{"compound": "Sc2SbSe", "space_group": "R-3m", "method": "r2SCAN", "remark": "without LO-TO splitting", "highest optical phonon frequency at Γ [cm⁻¹]": 232}
{"compound": "orthorhombic NiLi2O2", "method": "r2SCAN", "remark": "without LO-TO splitting", "highest optical phonon frequency at Γ [cm⁻¹]": 635}